First-principles data

When a (11-20) slab of ordered Ga0.6Al0.4P (space group R3m) (slab thickness = 3.9 Å) is calculated with DFT (PBEsol), the CBM depth below vacuum is 3.84 eV. We ran DFT (PBEsol) on a (100)-cut slab of Ga2Al2P3Cl3 (~10 Å thick, indexed on the ordered crystal's axes, outermost P replaced by Sb) and found that its CBM depth below vacuum is 3.77 eV. When a 2D sheet of ordered Sn0.5Ge0.5Sb2Se4 is calculated with r2SCAN meta-GGA (remark: doubtful), the CBM depth below vacuum is 5.40 eV. When a 2D sheet of ordered Sn0.5Ge0.5Te0.75Se0.25 is calculated with r2SCAN meta-GGA (remark: doubtful), the CBM depth below vacuum is 3.14 eV. When the (11-20) surface of CsNiCl3 (space group P63/mmc) (10.6 Å film) is calculated with vdW-DF2, the CBM depth below vacuum is 4.83 eV. We ran r2SCAN meta-GGA on a (11-20)-cut slab of GaAl2Sb3 (~9 Å thick ({110} of the parent cubic lattice), outermost Sb replaced by Bi) and found that its CBM depth below vacuum is 3.80 eV. When a (110) slab of ordered Ge0.5Si0.5O2 (space group C222_1) (slab thickness = 15.0 Å) is calculated with HSE06@PBE, the CBM depth below vacuum is 3.50 eV. When a 2D sheet of SnHfO3 (space group R-3) (thickness of 2 layers) is calculated with DFT-LDA, the CBM depth below vacuum is 2.71 eV. We ran DFT (PBE) on the (11-20) surface of Cs2HF (space group R-3m) (6.6 Å film) and found that its CBM depth below vacuum is 0.86 eV. When a (001) slab of HfSnO4 (space group P2/c) (slab thickness = 5.3 Å) is calculated with HSE06@PBE, the CBM depth below vacuum is 3.54 eV. When a 2D sheet of Mg2SiSe6S (space group R3) (1 ML) is calculated with HSE06 hybrid DFT (remark: doubtful), the CBM depth below vacuum is 4.57 eV. When a 2D sheet of rhombohedral WS2 (1 ML) is calculated with rev-vdW-DF2, the CBM depth below vacuum is 3.98 eV. Experiment gives the (110) surface of GaSb (F-43m) an electron affinity of 4.06 eV (single crystal, (110) face, photoelectric threshold minus gap). We ran HSE06 hybrid DFT on a (110) slab of GaSb (slab thickness = 11.0 Å) and found that its CBM depth below vacuum is 3.86 eV. We ran rSCAN on a (010) slab of In3P2Sb (space group Imm2) (slab thickness = 12.9 Å) and found that its CBM depth below vacuum is 4.12 eV. When a 2D sheet of WTe2 is calculated with HSE06 hybrid DFT, the CBM depth below vacuum is 3.29 eV. We ran HSE03 on a (111) slab of antifluorite Na2S (space group Fm-3m) (slab thickness = 3.8 Å) and found that its CBM depth below vacuum is 1.55 eV. We ran PBE+D3(BJ) on a 2D sheet of HfSe2 (space group P6_3/mmc) (thickness of 4 layers) (remark: doubtful: the cell may not be fully relaxed) and found that its CBM depth below vacuum is 5.63 eV. When a (001) slab of B1 YN (slab thickness = 7.4 Å) is calculated with DFT (PBE), the CBM depth below vacuum is 2.82 eV. When a sheet of H2ZnO2 (space group P-3m1) (2 layers) is calculated with PBE+D3(BJ), the CBM depth below vacuum is 1.54 eV. When a 2D sheet of SnPtSe4 is calculated with DFT (PBE), the CBM depth below vacuum is 4.56 eV. When a (11-20) slab of ordered GaP0.5As0.5 (space group R3m) (slab thickness = 9.7 Å) is calculated with HSE06+D3(BJ)-ATM, the CBM depth below vacuum is 4.12 eV. When a (010)-cut slab of ordered Cs0.5Rb0.5AuSe (ca. 11 Å thick, in the ordered crystal's own setting) is calculated with RPBE, the CBM depth below vacuum is 2.30 eV. We ran revTPSS on a (11-20) slab of ordered Mg0.8Cd0.2S (space group R3m) (slab thickness = 6.1 Å) and found that its CBM depth below vacuum is 3.17 eV. When a (111)-cut slab of Cs2GeCl6 (around 11 Å in thickness) is calculated with DFT (PBEsol), the CBM depth below vacuum is 4.23 eV.